SnCd3SeTe3 in R3m
functional: N12
mean density of states in a window of roughly ±0.2 eV centred on EF: 0.046 states/eV per atom

hexagonal VNbCSn in P6̄m2
functional: DFT-HSE06
mean density of states in a window of roughly ±0.2 eV centred on EF: 0.410 states/eV per atom

rhombohedral HfNb₂Si₂C₅ in R3m
functional: optB88-vdW
remark: doubtful: the average over energy may be far from the value at the Fermi level itself, and can even change the other way
mean density of states in a window of roughly ±0.2 eV centred on EF: 0.383 states/eV per atom

hexagonal Ir₂B₃ in P6₃/mmc
functional: SCAN
mean density of states in a window of roughly ±0.2 eV centred on EF: 0.186 states/eV per atom

tetragonal BaCoCu₂O₄ in P4/mmm
functional: DFT-r2SCAN
remark: doubtful: the run may have ended in a false, metastable or unconverged electronic or spin state
mean density of states in a window of roughly ±0.2 eV centred on EF: 0.680 states/eV per atom
spin polarization near the Fermi level: -77.43 %
largest single-site spin moment (m_max): 1.581 Bohr magnetons

Ga2AlAsSb2 in I-4m2, -3% uniaxial strain along [110]
functional: DFT-r2SCAN
mean density of states in a window of roughly ±0.2 eV centred on EF: 0.347 states/eV per atom

monoclinic Pd₄AuSn in C2/m, ε_[001] = +1.5%, uniaxial
functional: rev-vdW-DF2
mean density of states in a window of roughly ±0.2 eV centred on EF: 0.417 states/eV per atom
E(ε) − E(0): 1.046 meV per atom
uniaxial tensile stress (negative in compression): 1.343 GPa

rhombohedral SnCd₃SSe₃ in R3m, under 1 GPa
functional: LAK
mean density of states in a window of roughly ±0.2 eV centred on EF: 0.083 states/eV per atom